## freestanding (001)-oriented tetragonal ZrO2 (P42/nmc) thin film with a thickness of 6 cation layers, indexed on a 3.6 × 3.6 × 5.2 Å cell, with 1 HF taken up on each face per 26 Å² cell
r2SCAN+rVV10 results
remark: not checked against measurements; the film left that phase as it relaxed, and what it became depends on the search; sensitive to the arrangement of H; the k-mesh can miss a band edge
ionisation energy (mean of both faces): 7.96 eV
electron affinity (mean of both faces): 3.50 eV
calculated band gap (counting any surface states): 4.5 eV

## free-standing (01-12)-cut membrane of corundum-structured Ga2O3 (R-3c) comprising 3 cationic layers, indexed on a 5.0 × 5.0 × 13.4 Å cell, bare
one-shot HSE06 on r2SCAN+rVV10 orbitals and geometries results
remark: this method missed its lab check; the k-mesh can miss a band edge
ionisation energy (from the bulk band edge, face with the higher vacuum level): 9.34 eV
ionisation energy (from the bulk band edge, face with the lower vacuum level): 7.95 eV